Simulation summary

Ca2Pd2In (space group C2/c) | r2SCAN meta-GGA | phonon cutoff energy 26 meV
ordered TiGe0.5Si1.5 (space group Pmmn) | r2SCAN meta-GGA | phonon cutoff energy 52 meV
HfGe2 (space group Cmcm) | PBEsol + spin-orbit coupling | phonon cutoff energy 30 meV
MgRhIr2 (space group Imm2) | PBEsol + spin-orbit coupling | phonon cutoff energy 50 meV
TmCu2Ge2 (space group I4/mmm) | r2SCAN meta-GGA | phonon cutoff energy 36 meV
YRh4Ge2 (space group Pnma) | DFT (PBEsol) | phonon cutoff energy 35 meV
BiNiSe (space group P213) | PBEsol + spin-orbit coupling | phonon cutoff energy 26 meV
MgAl2 (space group I41/amd) | r2SCAN meta-GGA | phonon cutoff energy 40 meV
Y2AgIn (space group Fm-3m) | r2SCAN meta-GGA | phonon cutoff energy 21 meV
Y2PdCuGa4 (space group Amm2) | r2SCAN meta-GGA | phonon cutoff energy 30 meV
sudburyite (PdSb) (space group P63/mmc) | r2SCAN meta-GGA | phonon cutoff energy 26 meV
Zr4Pd2N (space group Fd-3m) | r2SCAN meta-GGA | phonon cutoff energy 58 meV
Ti2GaN MAX phase | r2SCAN meta-GGA | phonon cutoff energy 76 meV
hawleyite (CdS), hole carriers | PBEsol on HSE06 bands + spin-orbit coupling (remark: The power factor isn't converged with the carriers' mesh of wavevectors) | phonon cutoff energy 36 meV
In2Ti5N3 (space group R-3m) | r2SCAN meta-GGA | phonon cutoff energy 72 meV
L21 ScCu2Al | r2SCAN meta-GGA | phonon cutoff energy 38 meV